Simulation summary

Q: What does r2SCAN+rVV10 give for the reaction Si-Si + H2 → Si-H + H-Si of one molecule with one Si-Si bond in a-SiO_x with x = 1.5 (simulation cell: Si₄₄O₆₆) (bond length 2.34 Å at one typical site, Si under attack bonded to 2 O and 2 Si, leaving Si to 4 Si, inclined 96°, 97° and 104° to the bond) (remark: this method missed its lab check on reaction energies; the glass is a bond-switching model)?
A: The reaction energy relative to the gas-phase molecule and the pristine glass (negative = exothermic) is 0.51 eV.

Q: What does ωB97M-V//ωB97X-D3(BJ) give for the gas-phase dissociative ionization e⁻ + SbH(iPr)2 → Sb(iPr)2⁺ + H + 2 e⁻ (remark: not checked against measurements)?
A: The thermochemical onset at 0 K is 9.89 eV.

Q: What does r2SCAN+rVV10 give for the PtSe₂ monolayer supported on a polar α-In₂Se₃-like In₂Te₃ monolayer ((2×2)/(√3×√3)R30° supercell, polar layer strained to match, polarization pointing away from PtSe₂ on its octahedral side) (remark: not checked against measurements)?
A: The valence band maximum relative to the vacuum above (at 0.40 of the way from Γ to K in the supercell's folded zone) is -5.776 eV, the wavefunction weight on layer 1 from the bottom at the valence band edge Ev is 100 %, the wavefunction weight on layer 2 from the bottom at the valence band edge Ev is 0.00 %, the conduction band edge at M in the supercell's folded zone, relative to the vacuum above is -4.913 eV, the contribution of layer 1 from the bottom to the conduction band minimum is 90 % and the contribution of layer 2 from the bottom to the conduction band minimum is 10 %.

Q: What does HSE06 give for the (Zr_Al–Hf_Al) defect complex in wurtzite aluminium nitride (space group No. 186) (charge -1, spin 1/2, about Cs symmetry, nucleus: Al with 4 N at 1.80 to 1.92 Å, 3.22 Å from the atom with the most spin, mean of 2 alike) (remark: the isotropic part lacks core polarization)?
A: The isotropic hyperfine parameter a for ²⁷Al is 25.1 MHz and the b(²⁷Al) = (A∥ − A_iso)/2 is 1.45 MHz.

Q: What does r2SCAN+rVV10//rev-vdW-DF2 give for the reaction Ru(CH2CHCHCH2)(PhEt)* → Ru(cyclo[C(CHCH3)CHCHCHCHCH])(CH2CHCHCH2)* + H* on Ru(0001) precovered with 0.6 PhEt per nm² (1.59 nm² cell, PhEt: ethylbenzene) (remark: the same calculation in rev-vdW-DF2 missed its lab check on clean surfaces' barriers; a bond is so stretched that an adsorbate may be little more than its pieces; the barrier may be far too high, as the path may not begin at the reactant's lowest pose)?
A: The activation energy (Ea) relative to the adsorbed reactant state is 0.48 eV.

Q: What does r2SCAN ΔSCF on r2SCAN+rVV10 geometries give for an F atom (bonded to 2 Cu of the surface; one of 2 alike) of reacted NF3 (split into FN (on Cu) and 2 × F (on Cu)) on bare Cu(100) surface (θ = 0.99 nm⁻²) (remark: not checked against measurements; other products may be lower)?
A: The F 1s binding energy shift relative to F bonded to N in gas-phase NF₃ (work function of the adsorbate-free surface added) is -7.41 eV, the F 1s BE shift, initial-state part (adsorbate-free surface WF added, reference: F bonded to N in gas-phase NF₃) is -3.72 eV and the F 1s BE shift due to final-state effects, referenced to F bound to N in NF₃ vapor (WF of the adsorbate-free surface added to the BE) is -3.69 eV.

Q: What does LAK on r2SCAN geometries give for the nearest metal to an H on metal at an O vacancy holding one H (charge -1; with two electrons trapped on metals) in amorphous indium gallium zinc oxide with an atomic ratio of In:Ga:Zn = 2:1:1 (remark: such values missed their lab check, which had only other elements; a learned potential made the glass; most sites may ionize in a larger cell; some sites include a lasting rearrangement of the glass; most sites are probably less stable than at charge +1)?
A: The mean abs(C_Q) of ¹¹⁵In over 10 sites where the atom is In is 288 MHz, the ¹¹⁵In C_Q magnitude (min. of 10 In sites) is 154 MHz, the largest absolute ¹¹⁵In quadrupole coupling constant C_Q among 10 sites where the atom is In is 415 MHz, the SD (1σ) of abs(C_Q) for ¹¹⁵In over 10 In sites is 101 MHz, the average absolute quadrupolar coupling constant C_Q of In-115, 6 sites bonded to 4 O and 1 H is 310 MHz and the average absolute quadrupolar coupling constant C_Q of In-115, 4 sites bonded to 5 O and 1 H is 254 MHz.

Q: What does r2SCAN give for the recoil ejection of SiH from the surface of Si₀.₅Ge₀.₅(100) (2×1), H-capped on every dimer atom, with 1.6 nm⁻² of extra O added (outward normal recoil direction for the entire SiH unit, held by 2 Si-Ge and 1 Si-O bonds to the surface, Si 1.36 Å below the uppermost atom, 1.22 nm² slab at 0 K) (remark: on a coarse k-mesh that may miss the band edges)?
A: The calculated pre-kick E_gap of the slab is 1.80 eV.

Q: What does PBEsol ΔSCF on r2SCAN+rVV10 geometries give for a surface Hf atom (bonded to 5 O and N, and to O of the adsorbate; 1.2 Å below the adsorbate-free surface's top heavy atom) beside reacted hexafluoroacetylacetone (enol) (split into C5HF6O2 (on Hf) and H (on O)) on aminated monoclinic HfO2(001), with 3.8 bridging NH2 and 3.8 bridging OH per nm² (coverage 0.95 per nm²) (remark: its lab check passed, but had no case like this; the surface is metastable, as it has a lower form; other products may be lower; less sure for a transition metal in a compound)?
A: The Hf 4f7/2 binding energy shift relative to the substrate peak is 0.23 eV.

Task: estimate the ωB97M-V//r2SCAN+rVV10 result for AsH3 adsorbed on Si(110), with one H on each top Si atom (coverage 0.80 per nm², intact) (remark: not checked against measurements).
Answer: energy of adsorption, negative when adsorption is favorable -0.17 eV

Q: What does r2SCAN give for Ni on In's site at the P core of the 30° Shockley partial in InP (space group F-43m) (Burgers vector 1/6⟨112⟩, line along ⟨110⟩, glide plane (111), core structure: glide set, with its core atoms paired along the line, one defect per 16.7 Å of line)?
A: The nearest-neighbor distance of Ni at the dislocation core, charge state -1 is 2.27 Å, the Loewdin partial charge of the nickel atom at the dislocation core, for overall defect charge -1 is 0.82 e, the Hirshfeld-projected atomic moment of nickel at the dislocation core for defect charge -1 is 1.24 Bohr magnetons, the core-centre distance of the minimum-energy site, charge -1 is 2.1 Å and the excess Voronoi volume, in the undecorated dislocation core, of the lowest-energy site for defect charge -1 is 0.2 %.

Task: estimate the r2SCAN+rVV10 result for anatase TiO2 with 1 Sc for Ti and 1 Cl for O in 16 formula units (lowest arrangement found, stress-free, space group Pm, the ideal anatase cell's axes a ≤ b) (remark: not checked against measurements; includes local shifts around the defects).
Answer: average a-axis polar displacement of titanium atoms 0.042 Å, average polar displacement of Ti along b 0.000 Å and average polar shift of Ti in the c direction 0.006 Å

Q: What does DD-PBE0 on r2SCAN geometries give for an Ni atom inserted into amorphous Ta₃N₅ (εF = Eg/2, referenced to the VBM) (remark: not checked against measurements; a learned potential made the glass)?
A: The charge state with the lowest formation energy is 2 e.

Task: estimate the PBE0-D3(BJ)/SMD//B3LYP-D4 result for the Si-O bond-breaking step in the wet etch of Si(CH₃)₂(OH)-OSi(OH)₃ (low-k organosilicate glass cluster model) by aqueous HF with H₃PO₄ (3 additional explicit water molecules, 1 M preassociated etchant, associative pathway) (remark: this method missed its lab check; the change with temperature is unreliable).
Answer: log10 of the Eyring rate constant per bond (s⁻¹) at 80 °C and 1 M preassociated etchant -0.6 and log10 of the Eyring rate constant per bond (s⁻¹) at 160 °C and 1 M preassociated etchant -0.3

Q: What does r2SCAN+rVV10 give for the reaction Si-N + H2 → Si-H + H-N of one molecule with one Si-N bond in Hf₂Si₂O₅N₂ (amorphous) (at one 1.74 Å bond picked as typical, with the attacked Si bonded to 1 O and 3 N, and the leaving N to 2 Si and 1 Hf at angles of 91° and 138° to the bond, with the molecule beside it, before it reacts) (remark: a learned potential made the glass)?
A: The distance between the attacked Si and the leaving N is 1.74 Å, the separation between the Si under attack and the incoming molecule's attacking H is 3.62 Å, the interatomic distance between the reacting molecule's attacking H and the migrating H is 0.76 Å and the distance between the leaving-group nitrogen and the transferring hydrogen is 2.82 Å.

Task: estimate the RPBE on r2SCAN geometries result for the point defect Au_Ti in TiRu (space group No. 221) (remark: not checked against measurements; may not be converged with the cell's size).
Answer: heat of solution of gold (references: bulk Au and bulk Ti) 2.14 eV

Task: estimate the harmonic transition-state theory on optB88-vdW//rev-vdW-DF2 result for the reaction Ru(Me-amd)2(CO)2* → Ru(Me-amd)2(CO)* + CO* on Al-terminated RuAl(100) precovered with 14.9 Al per nm² (1.61 nm² cell, Me-amd: N,N'-dimethylacetamidinate) (remark: the same calculation in rev-vdW-DF2 missed its lab check on clean surfaces' barriers; the saddle has no imaginary mode on a rigid slab; the surface itself rearranges; the layer is metastable; an earlier saddle may be higher; may be too fast, as any rise to the separated fragments isn't counted).
Answer: log10 of the reactive sticking probability at 300 °C 0.0

Task: estimate the RPBE//rev-vdW-DF2 result for the elementary step AlH(CH₃)₂* → Al(CH₃)₂* + H* on NiAl(110) (Al/Ni termination) precovered with 3.7 cyclopentadienyl (Cp) per nm² (simulation cell of 1.64 nm² in the surface plane) (remark: this method puts whole depositions too far uphill; the layer rearranges into a higher form than its reference, and a lower one may exist; an adsorbed state may be short-lived).
Answer: reaction energy relative to isolated adsorbed species, without coadsorbate interactions 0.17 eV

Q: What does PBE0-D3(BJ) on r2SCAN+rVV10 geometries give for the reaction Si-O + NH3 → Si-NH2 + H-O of one molecule with one Si-O bond in densified a-SiO₂ (scission of a representative 1.62 Å bond, with 4 O around the attacked silicon and 2 Si subtending 137° at the leaving oxygen) (remark: the glass is a bond-switching model)?
A: The calculated electronic gap of the cell at k = 0 before the gas molecule enters is 8.19 eV and the calculated supercell band gap at Γ with the unreacted molecule nearby is 7.50 eV.

Task: estimate the HSE06 result for an O vacancy near the interface of amorphous La2O3 on amorphous SiO2 (4.0 Å into the amorphous La2O3 from interface 2, at a site bonded to 4 La) (remark: one site in one model; the glass itself may hold the carrier; this method missed its lab check).
Answer: thermodynamic transition level ε(0/-1) relative to the valence band maximum of amorphous La₂O₃ 4.33 eV, thermodynamic transition level (0/-1), energy below the conduction band minimum of amorphous La₂O₃ 0.39 eV, thermodynamic transition level ε(0/-1) relative to the valence band maximum of amorphous SiO₂ 6.43 eV and thermodynamic transition level (0/-1), energy below the conduction band minimum of amorphous SiO₂ 1.05 eV

Q: What does r2SCAN give for an O atom (bonded to 3 In; 3.59 Å from the defect) at an O vacancy (charge 0; the missing O was bonded to 1 In and 2 Ga; nearest metals Ga at 1.5 Å, In at 2.1 Å, Ga at 2.1 Å, In at 3.0 Å and In at 3.5 Å) in In-Ga-O in the amorphous phase (In:Ga at. ratio 2:1) (remark: not checked against measurements; a learned potential made the glass; with the core hole its sign may differ)?
A: The initial-state ΔBE(O 1s) vs. the O mean in the defect-free film is -0.76 eV and the change in the atom's initial-state O 1s binding energy on introducing the defect is 0.06 eV.

Q: What does rev-vdW-DF2 give for AlH(CH3)2 adsorbed on Al-terminated Al3Ta(110) precovered with 17.2 F per nm² (1.4 nm² cell) (remark: this method missed its lab check on clean surfaces; the surface itself rearranges; an adsorbed state may be short-lived; it may split as it lands; the layer has a lower arrangement that the search missed; may include a further rebuilding of the surface; the layer is metastable; it binds differently on the clean surface)?
A: The change in adsorption energy relative to the clean surface (positive = weaker binding) is 1.36 eV.

Q: What does r2SCAN+rVV10 give for a capacitor at V = 0 (film: wurtzite Zn₀.₆₇Mg₀.₃₃O (0001), both electrodes: VN (111) with N termination) (tFE = 8 cation layers, ordered alloy (minority-cation zigzag chains), B1-VN strained to match the FE, single domain, abrupt electrode/FE interfaces) (remark: not checked against measurements)?
A: The mean bulk cation–anion polar displacement along the out-of-plane direction is 0.61 Å.

Q: What does rev-vdW-DF2//r2SCAN+rVV10 give for the reaction N-H* + GaMe3 → N-GaMe2* + CH4 (first ligand exchange) on TiN(111), with a full layer of NH in the places of the next N (0.93 nm² cell) (remark: r2SCAN+rVV10 missed its lab check on barriers)?
A: The activation barrier relative to the adsorbed state is 1.00 eV, the saddle-point energy relative to the separated reactants is 0.51 eV, the ΔE‡_rev (adsorbed products) is 1.69 eV and the energetic span δE, max(Ej − Ei) with state j after state i, desorption included is 1.00 eV.